We ran r²SCAN on Ti substituting for Ru at the metastable form of the coincidence interface of RuAl(110) with O-terminated α-quartz SiO2(0001) (areal solute density 1/1.26 nm⁻², commensurate 10:6 surface cells, θ = 0°, ε(SiO2) = 1.1%, -1%) (remark: not checked against measurements; an idealized interface, with no sites tried inside the SiO2; the partner has distorted; the clean interface may be only metastable; the host has moments that may be an artifact; the interface was relaxed in a higher electronic state; the conductor would break within itself first; the fracture surfaces are metastable; the bare oxygen-rich face may have a lower form) and found that its fracture-surface segregation energy of a substitutional solute relative to bulk RuAl, solute on the RuAl side (negative if bound) is -2.29 eV. When Ru incorporated on an interfacial Al lattice site in a commensurate RuAl(110)/Ti(0001) heterostructure (antisite coverage of one per 1.26 nm², surface unit cells matched 10:18, relative rotation 5.3°, -2.2% and -4.2% strain on Ti) is calculated with r²SCAN (remark: not checked against measurements; an idealized interface, with no sites tried inside the Ti; a lower structure may exist; a lower, rearranged form isn't counted; the conductor would break within itself first), the free-surface segregation energy from a substitutional site in bulk RuAl (negative if bound) (antisite atom on the Ti fracture surface) is 0.91 eV. When S substituting for Ru at the coincidence interface of RuAl(110) with Ta-terminated WC-type TaN(0001) (one solute atom per 1.51 nm², matched at 6:10 surface cells, rotated by 24.7°, TaN strained by 1.6% and -0.5%) is calculated with r²SCAN (remark: not checked against measurements; an idealized interface, with no sites tried inside the TaN; the host has moments that may be an artifact; the conductor would break within itself first), the fracture-surface segregation energy of a substitutional solute relative to bulk RuAl, solute on the RuAl side (negative if bound) is -2.82 eV. When S in place of Al at the RuAl(110) / TiN(111) (N-terminated) coincidence interface (areal solute density 1/1.64 nm⁻², commensurate 13:21 surface cells, θ = 11.3°, ε(TiN) = 1.7%, -1.2%) is calculated with r²SCAN (remark: not checked against measurements; an idealized interface, with no sites tried inside the TiN; the host has moments that may be an artifact), the bulk-to-surface segregation energy (substitutional in RuAl to the TiN fracture face, negative when the surface is preferred) is 2.37 eV.